Computed values

At the r²SCAN+rVV10//rev-vdW-DF2 level, the decomposition of SiCl$_{2}$* to SiCl* + Cl* over Co/Si-terminated CoSi(100) in the presence of preadsorbed atomic oxygen (10.2 atoms/nm²) (slab area 1.17 × 10⁻¹⁴ cm² per cell) (remark: the same calculation in rev-vdW-DF2 missed its lab check on clean surfaces' barriers; the layer has a lower arrangement that the search missed; the saddle has no imaginary mode on a rigid slab; the surface itself rearranges; the energy of spin polarization is rev-vdW-DF2's; the layer rearranges into a lower form than its reference; may include a further rebuilding of the surface; the slab's lower magnetic state isn't used) shows a transition-state energy relative to the gas-phase reactant of -2.74 eV.

At the r²SCAN level, an O atom (bonded to 1 In, 1 Ga and 3 Zn; 3.14 Å from the defect) at interstitial H (charge -1; as a hydroxyl; nearest metals Ga at 2.2 Å, Zn at 2.3 Å, Ga at 2.7 Å, Ga at 2.7 Å and In at 3.0 Å) in InGaZnO$_{4}$ (amorphous) (remark: such values missed their lab check; a learned potential made the glass; metals trap two of the electrons, and in HSE06 such forms are almost never as stable as charge +1) shows a ¹⁷O NMR quadrupolar coupling parameter C_Q of 2.41 MHz and an EFG asymmetry parameter η of 0.84.

At the rev-vdW-DF2//r²SCAN+rVV10 level, the reaction O-Hf(C5H5)(NMe2)2* + H2O2 → O-Hf(C5H5)(NMe2)(OOH)* + HNMe2 (co-reactant's ligand exchange; following O-H* + HfCp(NMe2)3 → O-Hf(C5H5)(NMe2)2* + HNMe2; the grafted Hf is bonded to one O of the surface) on α-cristobalite SiO$_{2}$(101) terminated by 4.9 non-geminal single silanol groups per nm² (slab model with a 1.63 nm² lateral cell) (remark: r2SCAN+rVV10 missed its lab check on barriers; a barrierless path may exist) shows a surface reaction barrier from the adsorbed reactant, E$_{act}$ of 0.37 eV, a TS energy vs. separated reactants of -0.36 eV, a reverse reaction barrier relative to the adsorbed product state of 0.74 eV and a maximum uphill energy along the full pathway through desorption, from any state to any later one of 0.54 eV.

At the PBEsol on HSE06 geometries level, $\mathrm{N_{C}}$-$\mathrm{P_{C}}$ in 4H-SiC (4H polytype, charge +1, spin 1/2, on the hexagonal site of C and the hexagonal site of C, about C1 symmetry, nucleus: Si with 3 C at 1.86 to 1.87 Å and 1 N at 1.88 Å, 3.14 Å from the atom with the most spin) (remark: sensitive to the k-mesh; rough, as it's sensitive to the k-mesh; the isotropic part lacks core polarization) shows a ²⁹Si isotropic hyperfine coupling constant of -25.7 MHz and an axial spin-dipolar term b of the ²⁹Si A-tensor (A∥ = a$_{iso}$ + 2b) of -2.61 MHz.

According to ωB97M-V//r²SCAN+rVV10, the reaction O-H* + Hf(MeCp)2Me(OMe) → O-Hf(MeCp)Me(OMe)* + MeCpH (first ligand exchange) on hydroxylated m-HfO$_{2}$($\bar{1}$11), OH_t = 2.3 nm⁻² and OH_br = 2.3 nm⁻² (t = terminal, br = bridging) (slab model with a 1.31 nm² lateral cell) (remark: r2SCAN+rVV10 missed its lab check on barriers; a higher saddle may lie on the way; crowded by its periodic images) has a surface reaction barrier from the adsorbed reactant, E$_{act}$ of 1.54 eV, a TS energy vs. separated reactants of -0.14 eV, a reverse reaction barrier relative to the adsorbed product state of 2.19 eV and a maximum uphill energy along the full pathway through desorption, from any state to any later one of 1.54 eV.

According to PBEsol + Landauer transport, Ni at the Σ7 STGB (boundary plane (21$\bar{3}$0), tilt axis [0001]) in hcp Ru (substitutional at Ru site, 1.64 solute atoms/nm²) (remark: the same calculation in r2SCAN missed its lab check on pure metals' clean boundaries; may not be converged) has a solute-induced increase in specific grain boundary resistance of -0.007 fΩ m², a Sharvin-corrected specific resistance of 0.573 fΩ m², an average probability of electron reflection of 45.5 % and a conductance per area from the Landauer formula of 0.7946 ×10¹⁵ S/m².

According to r²SCAN, an O atom (neighbours Ga at 1.87 Å (which has 4 O), Zn at 2.01 Å (4 O), Zn at 2.03 Å (5 O), Zn at 2.36 Å (4 O); 2.66 Å from the defect) at interstitial H (charge 0; as H on metal; nearest metals Zn at 1.6 Å, Zn at 1.7 Å, Ga at 2.6 Å, Zn at 2.7 Å and Zn at 2.9 Å) in amorphous oxide of Ga and Zn in the atomic ratio 1:2 (remark: a learned potential made the glass; the structure isn't a minimum in HSE06; this form is never the stable one in HSE06) has an atomic s spin population ρ$_{s}$ in the PAW sphere of 0.002 electrons and a l = 1 projected spin population in the atom's PAW augmentation sphere of 0.073 electrons.

At the HSE06 ΔSCF on r²SCAN+rVV10 geometries level, a surface Si atom (bonded to 3 Si, and to Hf of the adsorbate; 0.2 Å below the adsorbate-free surface's top heavy atom; one of 2 alike) beside reacted HfCl4 (split into Cl2Hf (on Si) and 2 × Cl (on Si)) on bare Si(100) slab with p(2×2) dimer buckling (surface coverage 0.85 nm⁻²) (remark: its lab check passed, but had no case like this; other products may be lower) shows a Si 2p3/2 binding energy (referenced to the vacuum level of the adsorbate-free surface, calibrated to one measured line) of 104.01 eV and a Si 2p3/2 binding energy shift relative to the substrate peak of -0.28 eV.

At the optB88-vdW//r²SCAN+rVV10 level, the reaction O-H* + SiH4 → O-SiH3* + H2 on amorphous Al$_{2}$O$_{3}$ with 7.2×10¹⁴ OH/cm² (1.11 nm² of surface per supercell) (remark: r2SCAN+rVV10 missed its lab check on barriers; a higher saddle may lie on the way; an unconfirmed saddle; one patch of a glass that a learned potential made; other bonds change too; the slab has a lower form) shows an apparent activation energy relative to the separated reactants of 0.34 eV.

At the r²SCAN level, Rh in Fm-3m (under a constant hydrostatic pressure of 4 GPa, in shear on (111) along [11-2], other stresses relaxed, stress and strain counted from the hydrostatic state) shows a smallest rhodium–rhodium separation at maximum stress between atoms that were neighbours at zero strain of 2.63 Å and a maximum Rh-Rh distance at maximum stress among pairs that are neighbors at zero strain of 2.87 Å.

According to transition-state theory with Eckart tunneling on CCSD(T)//ωB97X-D3(BJ), the gas-phase formation of ZnH(CH$_{3}$) and CH$_{3}$SiH$_{2}$SiH$_{3}$ from Zn(CH$_{3}$)$_{2}$ and Si$_{2}$H$_{6}$ via ligand exchange (remark: not checked against measurements; its basis overbinds saddles with such heavy atoms, so the barrier is probably too low) has a log10 of the high-pressure-limit rate constant (cm³ molecule⁻¹ s⁻¹) at 100 °C of -33.6, a log10 of the high-pressure-limit rate constant (cm³ molecule⁻¹ s⁻¹) at 200 °C of -29.4, a log10 of the high-pressure-limit rate constant (cm³ molecule⁻¹ s⁻¹) at 300 °C of -26.7 and a log10 of the high-pressure-limit rate constant (cm³ molecule⁻¹ s⁻¹) at 400 °C of -24.8.

At the optB88-vdW//rev-vdW-DF2 level, the reaction Ta(HN(CH3)2)(N(CH3)2)2(NH2)* → Ta(N(CH3)2)2(NH2)* + HN(CH3)2* on N-terminated ε-TaN(10-11) (remark: the same calculation in rev-vdW-DF2 missed its lab check) shows an activation energy from the adsorbed reactant of 0.45 eV.

According to rev-vdW-DF2, the surface reaction Al(CH$_{3}$)Cl_ads → AlCl_ads + CH$_{3}$_ads over Mo(110) has a transition-state Al–C bond length for the bond being broken of 2.40 Å, a magnitude of the TS imaginary frequency with the slab atoms held fixed of 106 1/cm, a total net Bader charge of the adsorbed species in the TS geometry of -0.40 e and a zero-point energy correction to the forward activation energy of -0.04 eV.

At the r²SCAN level, vacancy-assisted diffusion of substitutional Ta on Ti sites in C54 TiSi$_{2}$ (path: the lowest for long-range travel) (remark: a rival form or path lies close; not checked against measurements) shows a volume of migration, defined as +∂E$_{m}$/∂p of 9.9 Å³, a biaxial strain sensitivity of the activation energy for migration, (001) plane, tension positive of -133 meV/% and a strain coefficient of the migration energy under uniaxial tension along [100] of -28 meV/%.

At the ωB97M-V/SMD//B3LYP-D4 level, the Si-N cleavage reaction in the SiN_x wet etch by aqueous HF (model cluster Si(NHSiH$_{3}$)(NH$_{2}$)$_{2}$-NHSiH$_{3}$) (3 additional explicit water molecules, 1 M etchant, associative mechanism) (remark: this method missed its lab check) shows an electronic energy of the entrance-channel complex relative to the separated-reactant asymptote of -55.2 kJ mol⁻¹, an electronic energy of transition state 1 (silicon–fluorine bond formation) referenced to the infinitely separated reactants of -55.3 kJ mol⁻¹, an electronic energy of formation of the first intermediate (adduct) from the isolated reactants of -118.8 kJ mol⁻¹, a ΔE(TS2, 2 H transfers) relative to separated reactants of -43.8 kJ mol⁻¹, an INT2 (adduct) electronic energy relative to infinitely separated reactants of -49.5 kJ mol⁻¹ and an electronic energy of TS3 (H transfer) relative to the separated reactants of -47.1 kJ mol⁻¹.

According to HSE06, tetragonal (P42/nmc) Hf0.5Zr0.5O2 with Y on 12.5% of the cation sites, Ti on 6.25% of the cation sites and compensating vacancies on 3.12% of the O sites (stress-free, one quasi-random Hf13Zr13Y4Ti2O62 cell) (remark: not checked against measurements; the tetragonal cell is distorted, and is tetragonal only on average) has a theoretical bandgap energy (counting any defect levels) of 5.18 eV.

At the r²SCAN-D4//ωB97X-D3(BJ) level, SbHCl⁺ formation from gas-phase SbHCl$_{2}$ (e⁻ + SbHCl$_{2}$ → SbHCl⁺ + Cl + 2e⁻) (remark: not checked against measurements) shows a thermochemical threshold E$_{th}$(0 K) of 11.87 eV.

According to r²SCAN+rVV10 on rescaled rev-vdW-DF2 geometries, Hf in place of one Mo atom 4.6 Å below the Si-terminated hexagonal MoSi2(10-11) surface (remark: the same calculation in rev-vdW-DF2 missed its lab check on pure metals) has a ΔE$_{sub}$ (Hf from Hf(s), Mo to Mo(s)) of 0.29 eV.

According to r²SCAN+rVV10//rev-vdW-DF2, the reaction CH$_{3}$C(O)NCH$_{2}$* + O* → CH$_{3}$C(O)NCH* + OH* on the Cu(111) surface (remark: not checked against measurements) has a reaction energy relative to isolated adsorbed species, without coadsorbate interactions of 0.16 eV.

At the transition-state theory on r²SCAN+rVV10 level, the reaction Ru(EtCp)2 → C14H17Ru* + H* (by C-H scission; Ru(EtCp)2 = bis(ethylcyclopentadienyl)ruthenium) at a full inhibitor layer of 3-hexyne (bound by hexyne → C6H9* + ½ H2; 3.4 per nm²), less one molecule per cell, on clean W(110) surface (at a gas pressure of 10 Pa, in a 1.48 nm² simulation cell) (remark: not checked against measurements; with estimated vibrations) shows an activation energy of the reaction from the adsorbed state, from the local Arrhenius slope at 250 °C of 0.72 eV, a log₁₀ of the Arrhenius prefactor for the surface reaction starting from the adsorbed state, in s⁻¹, at 250 °C of 12.6, a common logarithm of the forward reaction rate coefficient (per second, from the adsorbed state) at 250 °C of 5.7, a log10 of the back-reaction rate constant in s⁻¹ at 250 °C of -1.9 and a log10 of the reactive sticking coefficient at 250 °C of -5.0.